| Compound | Symmetry | System | Method | Result | observed |
|---|---|---|---|---|---|
| MoZr2N | Immm | - | r2SCAN meta-GGA | density ρ 7.250 g/cc; mean NN distance 2.137 angstrom; a 3.341 angstrom; b 3.984 angstrom; cell length c 10.06 angstrom; ⟨d⟩ from the Mo site to its 2 NNs 1.992 angstrom | - |
| Hf3Ru2Cu | P4/mmm | - | r2SCAN meta-GGA | density ρ 13.17 g/cc; mean NN distance 2.792 angstrom; a 3.212 angstrom; cell length c 9.790 angstrom; ⟨d⟩ from the Cu site to its 8 NNs 2.803 angstrom | - |
| GaHI | Immm | - | DFT (PBEsol) | density ρ 3.826 g/cc; mean NN distance 2.236 angstrom; a 4.498 angstrom; b 4.590 angstrom; cell length c 16.62 angstrom; ⟨d⟩ from the Ga site to its 9 NNs 3.295 angstrom | - |
| Zr2BTe | R-3m | - | r2SCAN meta-GGA | density ρ 6.800 g/cc; mean NN distance 2.590 angstrom; a 3.668 angstrom; cell length c 20.18 angstrom; ⟨d⟩ from the Zr site to its 3 NNs 2.455 angstrom | - |
| Ni2ZrTiO6 | R3 | - | HSE06 hybrid DFT | density ρ 5.482 g/cc; mean NN distance 1.962 angstrom; a 5.176 angstrom; cell length c 13.81 angstrom; mean separation ⟨d⟩ between titanium and its 6 closest neighbors 1.979 angstrom; mean separation ⟨d⟩ between zirconium and its 6 closest neighbors 2.105 angstrom | - |
| CaAgSi3 | I4mm | - | r2SCAN meta-GGA | density ρ 4.123 g/cc; mean NN distance 2.630 angstrom; a 4.275 angstrom; cell length c 10.23 angstrom; ⟨d⟩ from the Ag site to its 5 NNs 2.539 angstrom | - |
| LaSI | R-3m | - | r²SCAN+D3(BJ) | density ρ 4.684 g/cc; mean NN distance 3.013 angstrom; a 4.716 angstrom; ⟨d⟩ from the La site to its 4 NNs 2.842 angstrom | LaSI (orthorhombic, Pbca): density 5.18 g/cm³ (X-ray density) |
| RbCN | Pmmn | - | r2SCAN meta-GGA | density ρ 2.346 g/cc; mean NN distance 1.785 angstrom; a 4.478 angstrom; b 6.415 angstrom; cell length c 5.494 angstrom; ⟨d⟩ from the Rb site to its 8 NNs 3.188 angstrom | RbCN (cubic, Fm-3m): density 2.3 g/cm³ (298 K) |
| RbTlHgS2 | P2/c | - | r2SCAN meta-GGA | density ρ 5.404 g/cc; mean NN distance 2.654 angstrom; a 7.285 angstrom; b 5.736 angstrom; cell length c 8.156 angstrom; cell angle beta (conventional cell) 90.64 degrees | - |
| PbFeO3 | Pm-3m | - | r2SCAN meta-GGA | density ρ 8.961 g/cc; mean NN distance 2.091 angstrom; a 3.863 angstrom; ⟨d⟩ from the Pb site to its 12 NNs 2.731 angstrom | - |
| MgYRh4 | F-43m | - | r2SCAN meta-GGA | density ρ 8.677 g/cc; mean NN distance 2.752 angstrom; a 7.379 angstrom; ⟨d⟩ from the Y site to its 16 NNs 3.094 angstrom | - |
| cubic Cs2NaAlF6 | - | -1% biaxial strain in the (001) plane | HSE06 hybrid DFT | density ρ 4.400 g/cc; mean NN distance 2.142 angstrom; shortest Al–neighbor distance in the first coordination shell 1.835 angstrom; first-shell Al bond distance (max.) 1.837 angstrom; (001) out-of-plane strain 1.563 % | - |